DFT results

Na2TiO3 [C2/c]
functional: r2SCAN shifted to the HSE06 gap
direct absorption edge (α = 1 μm⁻¹): 5.52 eV
calculated E_onset − Eg: 0.13 eV
direct absorption edge (α = 10 μm⁻¹): 5.67 eV
589 nm absorption coefficient due to k-conserving transitions: 0.00 per μm
ideal PCE at 0.5 μm absorber thickness (direct transitions only): 0.0 %

Sc₂Cr₂O₇ [C2/m, monoclinic]
functional: r2SCAN+U shifted to the HSE06 gap
direct absorption edge (α = 1 μm⁻¹): 3.47 eV
calculated E_onset − Eg: 0.03 eV
direct absorption edge (α = 10 μm⁻¹): 3.56 eV
589 nm absorption coefficient due to k-conserving transitions: 0.00 per μm
ideal PCE at 0.5 μm absorber thickness (direct transitions only): 1.4 %